When HgPdRa in P-62m is calculated with DFT (r2SCAN), the magnetic moment per atom is 0.00 μB/atom.